Computed values

HSE06 ΔSCF gives an N atom (bonded to 3 Si at 1.75 to 1.79 Å; 1.8 Å from the defect's centre; 1.3 Å into the amorphous Si3N4 from the interface) at a Si dangling bond (backed by three N) (charge 0; spin moment 1 μB; 2.4 Å into the amorphous Si3N4 from the interface) in a stack of SiO₂ on the Si₃N₄ substrate in model 2 (remark: atoms' shifts narrowly missed their lab check; one small model of the interface; the mean of any spin-split line) a N 1s binding energy shift with respect to the same atom without the defect of -0.02 eV.
r²SCAN+rVV10 gives anatase-type TiO₂ containing 2 interstitial Li and 2 Ti-site Y for every 8 formula units (lowest in energy of the arrangements tried, relaxed to σ_ij = 0, P1̄ space group) (remark: not checked against measurements; the anatase cell is partly reconstructed) an average distance from Ti to its bonded neighbors of 1.916 Å, a shortest Ti–ligand distance of 1.827 Å, an effective number of nearest neighbors around Ti of 5.2, a max. Ti displacement from ideal site of 0.59 Å, an average distance from Y to its bonded neighbors of 2.328 Å and a shortest Y–ligand distance of 2.219 Å.
transition-state theory on rev-vdW-DF2//r²SCAN+rVV10 gives the reaction [C6H6N]* + MoCl5 → Cl* + [C6H6N]MoCl4 at a full inhibitor layer of aniline (bound by aniline → C6H6N* + ½ H2; 4.3 per nm²) on NiAl (110), bare (0.92 nm² periodic slab, gas held at 10 Pa) (remark: not checked against measurements; a lower path may exist; from a constrained structure, not a true saddle; other bonds change too; the top may be a constrained point on the way into the layer; with estimated vibrations) a log10 of the reverse rate constant in s⁻¹ at 400 °C of -6.8.
r²SCAN+rVV10 predicts that a shorted capacitor of wurtzite Al0.67Sc0.33N (0001) between N-ended TaN(111) electrodes (8 cation planes thick, ordered alloy with zigzag chains of the rarer cation, rock-salt TaN strained to fit the film, abrupt single-domain model) (remark: this method missed its lab check; the electrode is strained by up to 5.4%; an electrode reconstructed; includes any change in the interface's bonding) has a Φ_n(P away from electrode) − Φ_n(P toward electrode) of 0.04 eV, a Φ_n(P away from electrode) − Φ_n(P toward electrode), scaled to a thick film of 0.04 eV and a screening length λ_eff of 0.002 Å.
TASK on r²SCAN+rVV10 geometries predicts that a shorted AlN thin-film capacitor (wurtzite structure, (0001) orientation) with ZrB₂(0001) electrodes terminated by zirconium (film thickness 8 cation planes, AlB₂-structured ZrB₂ strained in-plane to match the film, atomically sharp interfaces, single-domain state) (remark: not checked against measurements) has an internal electric field along the film normal (positive along the polarization) of 13.0 MV/cm.
rev-vdW-DF2//r²SCAN+rVV10 predicts that the reaction PhSH → S* + C6H5* + H* (in which further bonds part too; PhSH = benzenethiol) on bare (110) face of tungsten (slab cell with a surface area of 1.13 nm²) (remark: not checked against measurements; other bonds change too) has a reaction energy with the products still adsorbed, referenced to the separated reactants of -6.10 eV.
HSE06 hybrid DFT gives Ru_{Hf} in monoclinic HfO₂ (charge +1, spin 3/2, about C1 symmetry, nucleus: Ru with 6 O at 1.87 to 2.06 Å, part of the defect and with the most spin) a net unpaired spin inside the atomic Voronoi polyhedron of 2.163 electrons, a site-projected net spin of s character (PAW sphere) of 0.009 electrons, a N_p↑ − N_p↓ in the atom's PAW sphere of 0.010 electrons, a d-orbital spin population in the atom's PAW sphere of 2.107 electrons and a f-orbital spin population in the atom's PAW sphere of 0.001 electrons.
harmonic transition-state theory on rev-vdW-DF2 gives the reaction RhO(chd)* → RhO* + chd* on Rh(211) (chd: 1,3-cyclohexadiene) (remark: this method missed its lab check on barriers; the barrier may be too low, as DFT didn't follow the whole path) a log10 k_f(200 °C) in s⁻¹ of 11.2, a log10 k_f(300 °C) in s⁻¹ of 11.4, a log10 k_f(400 °C) in s⁻¹ of 11.6 and a log10 k_b (s⁻¹ per site, unit coverages) at 300 °C of 6.6.